Computed values

InGaZnO4 (amorphous, low density, 5.24 g/cm³), O atom (bonded to 1 In and 2 Ga; 2.76 Å from the defect) at an O vacancy (charge 0; the missing O was bonded to 1 Ga and 2 Zn; nearest metals Zn at 1.4 Å, Zn at 1.6 Å, Ga at 1.6 Å, Zn at 3.5 Å and Ga at 3.6 Å) / LAK on r2SCAN geometries (remark: such values missed their lab check; a learned potential made the glass) / ¹⁷O C_Q 4.95 MHz